At the r²SCAN level, interstitial H in amorphous InGaZnO4 (charge +1, as a hydroxyl whose O is bonded to Zn at 1.99 Å, Zn at 2.04 Å, In at 2.15 Å, with the next O 1.57 Å from H) (remark: a learned potential made the glass; this method's wavenumbers just missed their lab check) shows a calculated harmonic O-H stretch frequency of 2855 1/cm, an O-H bond length of 1.007 Å and a Bader charge of H of 0.62 e.